Formula; System; Theory; Remark; Result
Ir(111) with O at the transition state for inward diffusion; the weakest-bound atom of a 15.5 O atoms/nm² adlayer (9 per cell), others kept on the surface, between its most stable site within 2.15 Å below the surface and that 2.15–4.3 Å deep; rev-vdW-DF2; the saddle leads to a state with a displaced host atom; "frozen-host vibration frequency of the oxygen atom for the softer of its two modes transverse to the path 655 cm⁻¹; larger of the two oxygen normal-mode frequencies transverse to the reaction path with the host immobilized 833 cm⁻¹"
added oxygen atom in amorphous Cu50Ta50; in a single cell, at the most stable site, nearest Ta atoms at 2.12, 2.15, 2.17, 2.24, 2.25, 2.31 Å; DFT-r2SCAN; a learned potential made the glass; "O vib. freq. (lowest of 3, fixed host) 358 cm⁻¹; intermediate of the three vibrational eigenfrequencies of the O atom in a static host 448 cm⁻¹; oxygen vibrational wavenumber in the fixed host (highest of three modes) 512 cm⁻¹"
the transition state for diffusion of O into the Sc-terminated ScSi(010) surface; axes c < a < b, the most weakly bound atom of an adsorbed layer of 10.3 O atoms/nm² (6 per cell), with the others left on the surface, between its most stable site up to 2.15 Å deep and that 2.15 to 4.3 Å deep; rev-vdW-DF2; the saddle leads to a state with a displaced host atom; "frozen-host vibration frequency of the oxygen atom for the softer of its two modes transverse to the path 434 cm⁻¹; larger of the two oxygen normal-mode frequencies transverse to the reaction path with the host immobilized 621 cm⁻¹"